DFT results

With GFN1-xTB (tight binding), we obtain for Al6PAs5 (R3) a min. optical phonon freq. at Γ (imag. as negative) of 47.64 1/cm. With DFT (PBEsol), we obtain for PbLa2SrO6 (R-3) a min. optical phonon freq. at Γ (imag. as negative) of 116.9 1/cm, an average high-frequency dielectric constant of 4.647, a directionally averaged long-wavelength refractive index of 2.156 and a birefringence (ne − no) of -0.043.